First-principles data

compound	space group	system	theory	remark	result
amorphous In₂O₃ (a-In₂O₃)	-	In atom (neighbours O at 2.16, 2.20, 2.20, 2.20 and 2.21 Å; H at 1.90 Å; nearest metal In at 3.10 Å; 1.9 Å from the defect) at an O vacancy holding one H (charge +1; as H on metal; the missing O was bonded to 4 In; nearest metals In at 2.0 Å, In at 2.1 Å, In at 2.2 Å, In at 2.9 Å and In at 3.5 Å)	LAK ΔSCF on r2SCAN geometries	not checked against measurements; a learned potential made the glass; without the cell's charged background, about 0.2 eV higher per unit of positive charge	ΔBE(In 3d) relative to the In mean in the defect-free film 0.14 eV
Si-O bond cleavage in SiF₃-OH by H₃PO₄ in aqueous solution	-	3 additional explicit water molecules, 1 M etchant, associative mechanism	ωB97M-V/SMD//B3LYP-D4	this method missed its lab check; rough, as its top isn't a saddle	ΔE‡_elec(gas) contribution to ΔG‡ (25 °C) -68.6 kJ/mol; implicit solvation contribution to the free energy barrier at 25 °C 47.6 kJ/mol; ZPE contribution to ΔG‡ at 25 °C 7.7 kJ/mol; thermal enthalpy term in the activation free energy at 25 °C -1.7 kJ/mol; ΔG‡ − ΔH‡ at 25 °C (entropic term, −TΔS‡) 57.0 kJ/mol
Ga_Si near the interface of the Si₃N₄-capped polar faces of Al₀.₂₅Ga₀.₇₅N	-	2.8 Å into the amorphous Si3N4 from interface 2, the N face, (000-1), of Al0.25Ga0.75N against Si3N4, at a site bonded to 4 N	HISS	one site in one model; one charge is only metastable; the glass itself may hold the carrier; not converged with the cell's size; the same calculation in HSE06 missed its lab check	-1/-2 trap level above the Al₀.₂₅Ga₀.₇₅N valence band edge 5.59 eV; -1/-3 trap level above the Al₀.₂₅Ga₀.₇₅N valence band edge 5.28 eV; -2/-3 trap level above the Al₀.₂₅Ga₀.₇₅N valence band edge 4.97 eV
Al₃Zr (zirconium trialuminide)	I4/mmm	free-standing [110] nanowire (d = 0.96 nm), D0₂₃ structure, repeat unit Al₁₈Zr₆ (24 atoms)	PBEsol on rescaled r2SCAN geometries	functionals differ widely on its moments	N(EF) 0.907 states/(eV atom)
Cu (copper)	Fm3̄m	solute Ca atoms	r²SCAN	this method missed its lab check on differences between solutes	Q_vac (equilibrium, from the most stable site) 1.34 eV
the reaction RhH(PF3)4* → Rh(PF3)4* + H* on Rh(111) precovered with 7.6 H per nm²	-	1.57 nm² cell	harmonic transition-state theory on rev-vdW-DF2	this method missed its lab check on clean surfaces' barriers; may be too fast, as any rise to the separated fragments isn't counted	log10(kf/s⁻¹) at 200 °C 11.6; log10(kf/s⁻¹) at 300 °C 11.8; log10(kf/s⁻¹) at 400 °C 12.0; log₁₀ of the reaction probability per gas-surface collision at 300 °C, without blocking by the layer 0.0
gas-phase insertion reaction of SiCl₂ with ReCl₅ giving Re(SiCl₃)Cl₄	-	-	ωB97X-D3(BJ)	an atom bridges the metal and another atom in the product	ΔS of reaction at 1 bar and 298 K -168.8 J/(mol K); change in zero-point energy on reaction 6.2 kJ/mol
substitutional Ti on the Ni sublattice at the NiAl(110)/bilayer graphene coincidence interface	-	most compressed Ni site substituted, 1 solute/1.04 nm², supercell of 9:20 surface cells, relative rotation 30°, strain in graphene 0.8% and -1.2%	r2SCAN+rVV10	not checked against measurements; an idealized interface, with no sites tried inside the graphene	ΔE_seg from a substitutional site in bulk NiAl (negative = attractive) -0.45 eV
monoclinic zirconium dioxide	P2₁/c	C-C pair (C(O)–C(O)), charge +1, spin 1/2, on the O site with 3 Zr at a mean 2.09 Å and the O site with 3 Zr at a mean 2.09 Å, about C1 symmetry, nucleus: Zr with 6 O at 2.06 to 2.22 Å and 1 C at 2.38 Å, 2.38 Å from the atom with the most spin	PBEsol on HSE06 geometries	hardly checked against measurements for such a metal; much of the isotropic part may be the PAW potential's error; the isotropic part is numerically unsure by about 3 MHz; the orbital term is left out, and may be large; the isotropic part lacks core polarization	⁹¹Zr isotropic hyperfine coupling constant 12.9 MHz
W_Hf near the a-HfO₂/monolayer WSe₂ interface	-	5.9 Å into the amorphous HfO2 from interface 1, at a site bonded to 7 O, Fermi level at the VBM of monolayer WSe2, against bcc W and hcp Hf	HISS	one site in one model; not converged with the cell's size; a hybrid's energy for a metal is a doubtful reference; not checked against measurements	defect formation energy in charge state -1 8.77 eV
amorphous multicomponent oxide with In, Ga and Zn cations in a mole ratio of 4:1:1	-	In atom (bonded to 6 O; 3.64 Å from the defect) at an O vacancy (charge +2; the missing O was bonded to 4 In; nearest metals In at 2.0 Å, In at 2.6 Å, In at 2.6 Å, In at 2.7 Å and In at 3.6 Å)	r²SCAN	such values missed their lab check, which had only other elements; a learned potential made the glass; includes a lasting rearrangement of the glass	¹¹⁵In quadrupolar coupling constant C_Q 114 MHz; asymmetry parameter of the nuclear quadrupole interaction 0.89
third transition state in the aqueous cleavage of the Si-Si bond of SiF3-Si(SiH3)2GeH3 (a cluster model of SiGe) by OH⁻	-	3 further explicit waters, etchant at 1 mol/L, associative path; at this point: Si-Si breaks	B3LYP-D4/C-PCM	-	Si–Si_LG distance (LG: leaving group) 3.280 Å; magnitude of the unstable-mode frequency 52 cm⁻¹
alpha-Al2O3	R-3c	Zr on Al's site, net spin 1 μB at charge 0 and 2 μB at charge -1	DD-r2SCAN	-	transition level ε(0/1−) measured from the VBM 8.42 eV; transition level ε(0/1−) measured down from the CBM 1.73 eV
cubic SrTiO3	Pm-3m	Er on Sr's site	DD-RSH-CAM	a further charge may be stable; this method missed its lab check	upper limit of the stable charge-state range 1 e; lowest stable net charge 0.00 e
free-standing monolayer h-BN with a 21.8° tilt boundary of pentagons and heptagons, with B-B bonds	-	in a periodic sheet of 96 atoms	r2SCAN+rVV10	-	net spin magnetic moment μs 0.00 μB; radius of the widest straight channel through the sheet (to the nuclei) 1.59 Å; out-of-plane buckling 2.22 Å
α-quartz GeO2	P3121	Nb on Ge's site, with the pure elements as reservoirs	r2SCAN with HSE06 band edges	not checked against measurements	defect formation energy with EF halfway between the VBM and CBM -3.86 eV; defect charge state q (EF at midgap) 1 e
gaseous YEt2(OH)	-	name: diethyl(hydroxo)yttrium	G0W0@ωB97X-D3(BJ)//ωB97X-D3(BJ)	not checked against measurements	EB of occupied level 13 (numbered from the HOMO, degenerate levels grouped) 28.4 eV; EB of occupied level 14 (numbered from the HOMO, degenerate levels grouped) 31.4 eV; EB of occupied level 15 (numbered from the HOMO, degenerate levels grouped) 32.1 eV
the reactant complex of the gas-phase oxidative addition Rh(CH2CHCH2)(CO) + HF → RhH(CH2CHCH2)F(CO)	-	singlet	PW6B95-D3(BJ)//ωB97X-D3(BJ)	not checked against measurements	ΔH(298 K) relative to separated reactants -27.1 kJ/mol
reactant complex of the gas-phase oxidative addition Ir(hfac)(CO) + HCl → IrH(hfac)Cl(CO)	-	singlet; hfac: hexafluoroacetylacetonate	r2SCAN-D4//ωB97X-D3(BJ)	not checked against measurements	ΔH(298 K) relative to separated reactants -114.3 kJ/mol
ZnI₂* → ZnI* + I* on Mo(110)	-	-	optB88-vdW//rev-vdW-DF2	the same calculation in rev-vdW-DF2 missed its lab check; a bond is so stretched that an adsorbate may be little more than its pieces	forward barrier Ea,fwd, referenced to the adsorbed reactant 0.02 eV
amorphous In-Ga-Zn oxide (In:Ga:Zn = 2:1:1)	-	O atom (bonded to 3 In and 1 Ga; 3.95 Å from the defect) at interstitial H (charge -1; as H on metal; nearest metals In at 1.8 Å, In at 1.9 Å, Zn at 2.7 Å, Zn at 3.0 Å and In at 3.2 Å)	LAK on r2SCAN geometries	such values missed their lab check; a learned potential made the glass; usually not the lowest form at this charge; the sign means little, as η is near 1	¹⁷O QCC (C_Q) -1.92 MHz
complex of one oxygen vacancy and 2 hydrogen atoms near the interface of amorphous Al₂O₃ with the β-Ga₂O₃(2̄01) substrate	-	depth 3.3 Å in β-Ga₂O₃ (from interface 1)	HSE	one site in one model; the passivant doesn't stay bonded at the defect; not checked against measurements	binding energy (positive if bound) relative to 2 separate atoms of interstitial H 4.3 Å into the β-Ga2O3 (Fermi level at the VBM of β-Ga2O3) -1.20 eV
single vanadium adatom supported on monolayer SnS₂ in the 1T phase	-	-	rev-vdW-DF2	the same calculation in r2SCAN+rVV10 missed its lab check on metal adatoms	E_ads (vs. isolated atom, negative = bound) -5.192 eV
one Se atom on free-standing graphene with one O_4V_2 centre (a divacancy whose 4 rim atoms are O)	-	-	RPBE-D3(0) on r2SCAN+rVV10 geometries	r2SCAN+rVV10 missed the one such barrier measured; bonds of the sheet break open; the atom probably desorbs more easily than it passes; partly strain, at r2SCAN+rVV10's lattice constant	activation barrier for migration from the landing site through the 2D layer 2.18 eV
ZrF₄(s)	C2/c	etch reaction ZrF4(s) + 3 CH3COOH(g) → ZrF(CH3COO)3(g) + 3 HF(g)	HSE06-D3(BJ)//r2SCAN+rVV10	only r2SCAN+rVV10 has a lab check's verdict	overall ΔE per removed atom 2.58 eV
an O vacancy near the interface of amorphous Hf0.5Zr0.5O2 on amorphous SiO2	-	1.2 Å into the amorphous Hf0.5Zr0.5O2 from interface 1, total charge 0, reaction: the O vacancy + H2 → 2 H on its cations	HISS	one path at one site in one model; may include a change elsewhere in the stack; not checked against measurements	Ea,rev 2.17 eV
TiSi₂ (titanium disilicide)	Cmcm	vacancy-mediated migration of Sn, substituting for Si, with an Si vacancy partner, cell setting a < c < b	optB86b-vdW on r2SCAN geometries	not checked against measurements; activation energies built on it missed their lab check	Em along [100] 0.79 eV; upper bound on the migration barrier within the (010) plane 0.80 eV; upper bound on the migration barrier for three-dimensional diffusion 2.31 eV; energy of the highest solute–vacancy exchange transition state above the lowest-energy solute–vacancy pair 0.32 eV
hydrogenated amorphous silicon carbide (SiC:H) with 42% H (modelled as Si40C44H60)	-	reaction Si-C + HBr → Si-Br + H-C of one molecule with one Si-C bond, mean over 3 typical bonds	rev-vdW-DF2 on r2SCAN+rVV10 geometries	barely checked against measurements; the glass is a bond-switching model; probably about 0.2 eV too low, to judge by coupled cluster on molecules; many such bonds gave no path; at some sites a higher saddle may lie on the way	TS energy (relative to the isolated molecule and bare glass) 2.44 eV; transition-state energy above the molecule's lowest state beside the bond 0.97 eV
cleavage of CH₃C(CH₂)NH₂* into CH₃C(CH)NH₂* and H* on the Al/Cu-terminated (101) surface of θ-phase CuAl₂	-	-	RPBE//rev-vdW-DF2	not checked against measurements	reaction energy E_rxn, non-interacting separate adsorbates 0.14 eV
ZnO (zinc oxide)	-	Ga-Ag pair (Ga(Zn)–Ag(Zn)), charge +1, spin 1/2, about C1 symmetry, nucleus: Ga with 4 O at 1.83 to 1.87 Å, part of the defect, 3.53 Å from the atom with the most spin	HSE	-	⁶⁹Ga nuclear quadrupole coupling eQV_zz/h -11.5 MHz; nuclear quadrupole coupling asymmetry η 0.37; spin-up minus spin-down electron count in the atom's Voronoi cell 0.000 electrons
ZnInGaO₄ (indium gallium zinc oxide)	R3m	Ge replacing Ga, ordered model, q = +1, n_def = 1×10²⁰ cm⁻³, without phonon-carrier scattering	r2SCAN + T-matrix and Boltzmann transport	this method missed its lab check on dopants that give free carriers; the defect's scattering is probably a little low; the real, disordered material conducts heat much less well	c-axis lattice thermal conductivity κL at 300 K 17.0 W m⁻¹ K⁻¹
polar Pca2₁ HfO₂ with cation-site fractions of 3.12% Sc and 3.12% P	-	zero pressure, one Hf₃₀ScPO₆₄ SQS	DFT-LDA	not checked against measurements	⟨ε∞⟩ 5.09